Crystal & Symmetry & Case & Functional & Remark & Result \\
\hline
Ru & P63/mmc & S trapped at a vacancy, S next to 9 Ru & DFT (r2SCAN) & - & Bader charge on S -0.53 e; S Bader volume 13.8 Å³ \\
cubic (zinc-blende) ZnS(110) with a 1:1 H$_{2}$S:top-layer Zn ratio, one third of the H$_{2}$S split to SH + H & - & surface S atom (bonded to 2 H, and to Hf of the adsorbate; donating an H bond to S; 1.6 Å above the adsorbate-free surface's top heavy atom) beside reacted HfCl4 (turned into Cl4H2HfS (with H2S from the slab, on S and Zn)), coverage 0.82 per nm² & r2SCAN on r2SCAN+rVV10 geometries & the surface is metastable, as it has a lower form; other products may be lower & ground-state Bader charge of S -0.13 e; final-state Bader charge of S, including the core-hole charge -0.17 e \\